Calculations on a zinc atom occupying a titanium lattice site in anatase TiO₂ (space group I4₁/amd) (spin-polarized, total moment 1 μB at charge state -1 and 0 μB at charge state -2) with HISS (remark: one charge is never the lowest (negative U); such values missed their lab check) yield an emission bandwidth at 0 K for electron capture by a center of charge -1 of 0.65 eV. With r2SCAN+rVV10, we obtain for one H2 molecule in CaMgSi₂O₆ (amorphous) (at one cell's bottleneck, in a ring of 1 Ca, 2 Mg, 2 Si and 5 O atoms, centred 1.73 Å from the nearest atom of the undisturbed glass, closest contact H to O 1.81 Å) (remark: a learned potential made the glass) a hop length of 4.1 angstrom, a largest net atomic displacement in the glass network on barrier crossing of 0.2 angstrom, a hopping barrier for that one jump from its shallower minimum, using coarser settings of 0.98 eV and a migration energy Em for that individual jump from its deeper side, computed with coarser settings of 1.31 eV. Calculations on the abstraction BBr₃(g) + GeH₃(g) → BBr₂(g) + GeH₃Br(g) with r2SCAN-D4//ωB97X-D3(BJ) yield an enthalpy of reaction at 298 K of 56.5 kJ mol⁻¹. With transition-state theory with Eckart tunneling on r2SCAN-D4//ωB97X-D3(BJ), we obtain for the gas-phase reaction SiH₃N(CH₃)₂ + HBr → SiH₂BrN(CH₃)₂ + H₂ (remark: the same calculation in ωB97M-V missed its lab check on rates) a log10(k∞/cm³ molecule⁻¹ s⁻¹) at 100 °C of -25.6, a log10(k∞/cm³ molecule⁻¹ s⁻¹) at 200 °C of -23.0, a log10(k∞/cm³ molecule⁻¹ s⁻¹) at 300 °C of -21.3 and a log10(k∞/cm³ molecule⁻¹ s⁻¹) at 400 °C of -20.1. Calculations on the titanium interstitial in Si (charge 0, spin 1, about C3v symmetry, nucleus: Si with 4 Si at 2.35 to 2.36 Å, 4.52 Å from the atom with the most spin, mean of 3 alike) with PBEsol on HSE06 geometries (remark: the ground state is unsure) yield an atomic spin population (Voronoi partitioning) of 0.008 electrons. Calculations on the reaction Al* + 3 F* + 2 Hacnac(g) → AlF(acnac)2(g) + 2 HF(g) (acnac = 4-iminopent-2-en-2-olate) at the added Al atom (originally bonded to 5 F) on α-AlF3(01-12) with one added AlF3 unit (1.92 nm² cell) with r2SCAN+rVV10 (remark: this method missed its lab check on which materials etch) yield an overall ΔE per removed atom of 2.61 eV. Calculations on the nearest metal to an H on metal at an O vacancy holding two H (charge +2) in amorphous In-Ga-Zn-O (In:Ga:Zn = 2:3:1) with LAK ΔSCF on r2SCAN geometries (remark: not checked against measurements; a learned potential made the glass; without the cell's charged background, about 0.2 eV higher per unit of positive charge; some sites include a lasting rearrangement of the glass) yield a Ga 2p ⟨ΔEb⟩ over 8 Ga sites (zero at the mean Ga binding energy of the film without defects) of 0.19 eV, a lowest shift in Ga 2p core-electron binding energy (ΔCEBE) among 8 gallium sites, measured from the gallium mean in the defect-free film of -0.18 eV and a Ga 2p binding energy minus its mean over Ga atoms in the defect-free film, highest of 8 sites where the atom in question is Ga of 0.53 eV. Calculations on N on O's site with added H near the interface of amorphous Al2O3 on amorphous InGa3Zn2O8 (0.2 Å into the amorphous InGa3Zn2O8 from interface 1) with HSE (remark: one site in one model; not checked against measurements) yield an E_bind of H (isolated-atom reference, positive = stable against loss of the atom), same charge 0 with and without the atom of 4.56 eV and a dissociation energy for release of a free H atom, EF = E_CBM of a-InGa₃Zn₂O₈ of 4.14 eV. With r2SCAN on HSE06 geometries, we obtain for the sulfur–aluminum complex (S_O–Al_Si) in alpha-quartz SiO₂ (space group P3₂21) (charge 0, spin 1/2, about C1 symmetry, nucleus: Si with 3 O at 1.59 to 1.60 Å and 1 S at 2.12 Å, 2.12 Å from the atom with the most spin) (remark: the isotropic part lacks core polarization) a ²⁹Si isotropic hyperfine coupling constant of 26.8 MHz and an axial spin-dipolar term b of the ²⁹Si A-tensor (A∥ = a_iso + 2b) of 0.64 MHz. With r2SCAN+rVV10, we obtain for Pd on Sb's site in orthorhombic Sb2Se3 (space group Pnma) (on the 4c site with 5 Se neighbours at a mean 2.84 Å) (remark: the spin is unsure) an unpaired-electron count n_unp at a net charge of +1 of 0.0, an unpaired-electron count n_unp at a net charge of 0 of 1, an unpaired-electron count n_unp at a net charge of -1 of 0.0, an unpaired-electron count n_unp at a net charge of -3 of 0.0 and a Pd local moment for q = 0 (PAW sphere) of 0.32 Bohr magnetons. Calculations on aqueous [Ge(C4H5O5)(OH)3] (tetrahedral, singlet, ligand bound by 1 alcohol O, protonated at carboxyl O ×2; ligand, in any protonation state: L-malate) with ωB97M-V/SMD//B3LYP-D4 with no outer waters yield a highest occupied orbital eigenvalue εH of -10.864 eV, a LUMO energy (may be a diffuse state) of 0.632 eV, a continuum solvation free energy ΔG_solv of -135.5 kJ mol⁻¹ and a molecular dipole moment of 13.38 D. With BEEF-vdW on rev-vdW-DF2 geometries, we obtain for an ordered monolayer of the carboxylic acid C3H6O2 (R-COOH → RCOO* + ½ H2, R = ethyl) on bare Ag(111) surface (molecular coverage 3.97 nm⁻², 2 per periodic cell) (remark: this kind of calculation missed its lab check; such changes were mostly too negative) a work function difference (coated minus uncoated) of -0.25 eV. Calculations on the band of the antisymmetric stretch of H bonded to Mo and Si (mixed with the symmetric stretch of H bonded to Mo and Si; 2 modes per cell) at the reacting site after the step SiH2Cl2 → SiH2Cl* + Cl* on bare Mo(110) (1.1 nm² cell) with GGA-PBEsol (remark: not checked against measurements; the product may have lower forms) yield an IR intensity per cell with the field normal to the surface of 5.7 km/mol. Calculations on anatase TiO2 with 1 Zn for Ti and 1 W for Ti in 16 formula units (lowest arrangement found, stress-free, space group Pmm2) with DD-PBE0 on r2SCAN+rVV10 geometries (remark: not checked against measurements) yield a computed bandgap of 3.41 eV. With r²SCAN, we obtain for the hydrogen–lanthanum complex (Hᵢ–La_Hf) in monoclinic HfO₂ (space group P2₁/c) (minimum-energy configuration at every charge state) (remark: not checked against measurements) a defect relaxation volume for q = 0 of 13.9 Å³, a dE_f/dε for biaxial strain in the (001) plane, tension positive, q = 0 of -305 meV/% and a slope of defect formation energy vs. axial tensile strain, uniaxial stress in the [100] direction, q = 0 of -88 meV/%. With HSE, we obtain for interstitial hydrogen close to the interface of SiO₂ with the (11̄00) face of 4H-SiC (5.6 Å into the 4H-SiC from interface 2, bonded to 1 C at charge +1, bonded to 4 Si at charge -1) (remark: one site in one model; this method missed its lab check) an isotropic hyperfine coupling constant A_iso of the 1H nucleus with the most spin density, charge state 0 of 1061.5 MHz.